Within r²SCAN-L, RbLi2F3 [I4/mmm] (remark: doubtful) is found to have a hole effective mass (harmonic mean over directions) of 2.397 m_0. CuSi [Immm] (at 7.5 GPa) was studied in r²SCAN+rVV10 (remark: doubtful), where its average electron speed at the Fermi level equals 8.439 10⁵ m/s. Within PET-OMat-S (machine-learned potential), Zr3Ti3Sn2P [No. 189] is found to have a modulus of rigidity (Hill average) of 68.68 GPa, an isotropic Young's modulus in the Voigt–Reuss–Hill (VRH) scheme of 172.4 GPa, an elastic constant C11 of 203.9 GPa, an elastic constant C12 of 72.44 GPa, an elastic constant C13 of 85.63 GPa and an elastic constant C33 of 164.8 GPa. Within HSE, Ag2CdVTe4 [No. 121] is found to have a V/N of 32.3 Å³/atom. Within MEAM (force field), Cr3Si-type V3Pt ((001) in-plane biaxial strain of +2.4%, no out-of-plane cell relaxation) is found to have a frequency of the lowest Γ-point optical mode (negative values denote imaginary frequencies) of 95.60 1/cm. Within PBEsol+DMFT, Cu4MnSe4 [No. 121] (at a pressure of 4 GPa) is found to have a maximum PM-phase persistent d-shell moment of 3.687 Bohr magnetons and a largest instantaneous d-shell magnetic moment of 3.837 Bohr magnetons. Within r²SCAN, Y4RuCo [No. 97] is found to have a frequency of the lowest Γ-point optical mode (negative values denote imaginary frequencies) of 63.64 1/cm. Within AM05, Cd2SnO4 [Pbam] is found to have a theoretical minimum vertical band gap of 0.521 eV. Within GGA-PBEsol, Ta2V2W3 [No. 166] is found to have a bulk resistivity at room temperature of 10.3 μΩ·cm. Within SevenNet-l3i5+D3(BJ) (machine-learned potential), Ba3In3Ge2SbO14 [No. 150] is found to have a modulus of rigidity (Hill average) of 13.87 GPa, an isotropic Young's modulus in the Voigt–Reuss–Hill (VRH) scheme of 39.39 GPa, an elastic constant C11 of 102.6 GPa, an elastic constant C12 of 73.55 GPa, an elastic constant C13 of 60.65 GPa and an elastic constant C33 of 151.4 GPa. Within DFT-LDA, Cu5Ge [No. 155] (under biaxial strain of +0.8% in the (0001) plane) is found to have an electronic density of states near the Fermi level (within about 0.2 eV) of 0.279 states/eV per atom, an energy relative to the unstrained structure of 1.465 meV/atom and a mean in-plane stress (negative in compression) of 2.240 GPa. Within r²SCAN, Al5P3BiSb [No. 160] is found to have a V/N of 24.3 Å³/atom. Within vdW-DF3-opt2, HfAuMg2 [No. 216] (remark: without LO-TO splitting) is found to have a highest Γ-point phonon frequency of 285 1/cm. Zn5SSe4 [No. 160] (under biaxial strain of +1.2% in the (11-20) plane) was studied in GGA-PBEsol, where its V/N equals 22.0 Å³/atom. Na2PoI6 [No. 87] was studied in GGA-PBEsol, where its D_calc equals 4.707 g/cm³, its mean NN distance equals 3.088 angstrom, its cell length a equals 7.938 angstrom, its lattice parameter c equals 11.38 angstrom and its mean bond length between the Na site and its 8 nearest neighbours equals 3.714 angstrom. CdI2-type zirconium(IV) telluride was studied in r²SCAN+rVV10, where its electronic density of states near the Fermi level (within about 0.4 eV) equals 0.247 states/eV per atom.